DFT results

formula  system  method  remark  result
Σ3 (111)[1-10] symmetric tilt grain boundary (coherent twin) in fcc Rh  -  r2SCAN + Landauer transport  this method missed its lab check  resistance–area product (RA) 0.0735 fΩ m²; average electron reflection coefficient 14.0 %; areal Landauer conductance 1.903 ×10¹⁵ S/m²
the Σ3 (112)[1-10] symmetric tilt grain boundary in CsCl-type NiAl  -  r2SCAN + Landauer transport  this method missed its lab check on pure metals' clean boundaries  resistance–area product (RA) 0.290 fΩ m²; average electron reflection coefficient 23.3 %; areal Landauer conductance 0.8026 ×10¹⁵ S/m²
Σ49 (9-14)[11-2] symmetric tilt grain boundary in bcc W  -  LAK + Landauer transport  the same calculation in r2SCAN missed its lab check  resistance–area product (RA) 1.81 fΩ m²; average electron reflection coefficient 57.7 %; areal Landauer conductance 0.3183 ×10¹⁵ S/m²
the bcc Mo(110) / about 4 Å of melt-quenched MoO3 / bcc Mo(110) junction  mean of 3 small samples, listed from the bottom up, close-packed rows parallel  r2SCAN + Landauer transport  this method missed its lab check on sharp joins of pure metals; a learned potential made the glass; the film has reacted with the leads  resistance–area product (RA) 3.59 fΩ m²
the (11-21)[1-100] symmetric tilt grain boundary in AlB2-type TiB2  -  PBEsol + Landauer transport  the same calculation in r2SCAN missed its lab check on pure metals' clean boundaries  resistance–area product (RA) 3.49 fΩ m²; average electron reflection coefficient 54.1 %; areal Landauer conductance 0.1548 ×10¹⁵ S/m²
the Σ3 (110) twist grain boundary in fluorite NiSi2  -  LAK + Landauer transport  the same calculation in r2SCAN missed its lab check on pure metals' clean boundaries  resistance–area product (RA) 2.82 fΩ m²; average electron reflection coefficient 59.5 %; areal Landauer conductance 0.2107 ×10¹⁵ S/m²
hcp Ru(10-10) on both sides of 6.9 F atoms per nm²  bottom layer named first, in-plane close-packed directions parallel  PBEsol + Landauer transport  the same calculation in r2SCAN missed its lab check on sharp joins of pure metals; an idealized interface; a lower structure may exist  resistance–area product (RA) 0.709 fΩ m²; average electron reflection coefficient 50.0 %; areal Landauer conductance 0.7050 ×10¹⁵ S/m²
(120) twin boundary of NiSi with the MnP structure  -  LAK + Landauer transport  the same calculation in r2SCAN missed its lab check on pure metals' clean boundaries  resistance–area product (RA) 1.79 fΩ m²; average electron reflection coefficient 51.2 %; areal Landauer conductance 0.2856 ×10¹⁵ S/m²
the Σ39 (111) twist grain boundary in fcc Ir  -  PBEsol with spin–orbit coupling + Landauer transport  the same calculation in r2SCAN missed its lab check  resistance–area product (RA) 0.460 fΩ m²; average electron reflection coefficient 45.5 %; areal Landauer conductance 0.9888 ×10¹⁵ S/m²
the asymmetric 93° grain boundary (-1 -1 0)/(1 4 -3) in FeB-type TiSi  -  r2SCAN + Landauer transport  this method missed its lab check on pure metals' clean boundaries; a lower structure may exist  resistance–area product (RA) 5.71 fΩ m²; mean reflection coefficient for electrons arriving from the (-1 -1 0) grain 58.1 %; mean reflection coefficient for electrons arriving from the (1 4 -3) grain 58.7 %; areal Landauer conductance 0.1023 ×10¹⁵ S/m²
Σ11 (113)[1-10] symmetric tilt grain boundary in CsCl-type RuAl  -  LAK + Landauer transport  the same calculation in r2SCAN missed its lab check on pure metals' clean boundaries  resistance–area product (RA) 0.667 fΩ m²; average electron reflection coefficient 47.0 %; areal Landauer conductance 0.7041 ×10¹⁵ S/m²
asymmetric 43.1° grain boundary (3 -15 5)/(13 -9 3) (Σ37) in bcc Mo  -  LAK + Landauer transport  the same calculation in r2SCAN missed its lab check  resistance–area product (RA) 1.08 fΩ m²; mean reflection coefficient for electrons arriving from the (3 -15 5) grain 56.3 %; mean reflection coefficient for electrons arriving from the (13 -9 3) grain 55.0 %; areal Landauer conductance 0.5140 ×10¹⁵ S/m²
the Σ3 (55-1)/(117)[1-10] asymmetric tilt grain boundary in fcc Au  -  r2SCAN + Landauer transport  this method missed its lab check  resistance–area product (RA) 0.170 fΩ m²; mean reflection coefficient for electrons arriving from the (55-1) grain 14.2 %; mean reflection coefficient for electrons arriving from the (117) grain 12.0 %; areal Landauer conductance 0.7703 ×10¹⁵ S/m²
junction of two C54 TiSi2(001) slabs with an interlayer of 6.8 sulfur atoms per nm²  stack reads bottom to top, no relative rotation of close-packed rows, lattice constants a < b < c  PBEsol + Landauer transport  the same calculation in r2SCAN missed its lab check on sharp joins of pure metals; an idealized interface; a lower structure may exist  resistance–area product (RA) 2.48 fΩ m²; average electron reflection coefficient 57.2 %; areal Landauer conductance 0.2303 ×10¹⁵ S/m²
the B20 CoSi(001) / 2.6 O atoms per nm² / B20 CoSi(001) junction  listed from the bottom up, close-packed rows parallel  PBEsol + Landauer transport  the same calculation in r2SCAN missed its lab check on sharp joins of pure metals; an idealized interface; may not be converged; sensitive to the cell, as the crystal has few channels; its magnetic state is unsure  resistance–area product (RA) 19.8 fΩ m²; average electron reflection coefficient 59.8 %; areal Landauer conductance 0.03012 ×10¹⁵ S/m²
hcp Ru(0001) / I4/mmm Al4Ca(100) junction  listed bottom to top, common cell with 29:4 surface unit cells, peak strain 2.2%, successive crystals' close-packed directions rotated 9°  r2SCAN + Landauer transport  this method missed its lab check on sharp joins of pure metals; an idealized interface  resistance–area product (RA) 2.70 fΩ m²; mean probability of electron backscattering into the lower Ru for incidence from that side 85.6 %; mean backscattering probability for electrons from the upper Al4Ca 44.1 %; areal Landauer conductance 0.2399 ×10¹⁵ S/m²